Simulation summary

At the r²SCAN+U level, Zn2CoO4 in P4122 shows a bulk over shear modulus of 2.68, a longitudinal sound speed of 6.82 km/s, a transverse sound speed of 3.41 km/s, a mean sound speed of 3.82 km/s, a Debye temperature of 527 K and a minimum lattice thermal conductivity of 1.6 W/(m K).